{"compound": "NiAs-type IrSn", "space_group": "P63/mmc", "system": "(11-20) surface, 4.0 Å film", "method": "PBEsol", "work function [eV]": 4.70}
{"compound": "Sc3In2N5", "space_group": "C2/m", "method": "TPSS", "remark": "doubtful: it includes the strain energy of another functional's geometry", "formation energy [eV/atom]": -1.08}